First-principles data

When the (110) face of tetragonal InMnHf2 in P4/mmm, tetragonal (film thickness 6.6 Å) is calculated with v2-sregTM, the work function is 4.46 eV. When the (110) surface of Zr2Pt2AlBi in I-42d (11.2 Å film) is calculated with DFT-PBEsol, the work function is 3.98 eV. When a (010) film of AgF2 (approximately 11 Å thick) is calculated with DFT (LDA), the work function is 7.37 eV. We ran r2SCAN+SOC on the (101) face of tetragonal RhNb2 in I4/mcm, tetragonal (film thickness 8.0 Å) and found that its work function is 4.28 eV.